V₂TaCN₂ (Cm, monoclinic), on the lattice of TaNb2CN2
functional: PBEsol
electrical resistivity at 300 K: 75 uOhm cm

CrZnO₃ (R-3, rhombohedral)
functional: PBEsol+SOC
calculated E_gap: 0.0 eV